Calculated properties

Calculations on EuNi6S8 [R-3, #148] with DFT-r2SCAN yield an electrons per atom (filled shells, Eu 5d) of 1.4, an electrons per atom (filled shells, Eu 4f) of 6.8, a band centre from the Fermi level (filled shells, Eu 4f) of -0.37 eV, an electrons per atom (filled shells, Ni 3d) of 8.7, a band centre from the Fermi level (filled shells, Ni 3d) of -2.52 eV and an electrons per atom (filled shells, S 3p) of 4.6. With r²SCAN+U, we obtain for Ruddlesden–Popper Sr2LaMn2O7 an electrons per atom (filled shells, O 2p) of 5.1 and a band centre from the Fermi level (filled shells, O 2p) of -3.70 eV.